| Crystal | Symmetry | System | Functional | Mean radial displacement of the defect's first coordination shell (positive outward) [angstrom] | Largest displacement magnitude among host-lattice atoms [angstrom] |
|---|---|---|---|---|---|
| MgCd₂ZnO₄ | P3m1, No. 156 | neutral Cd-on-Mg antisite (site 2 of 2), 48 atoms per supercell | r2SCAN | 0.188 | 0.225 |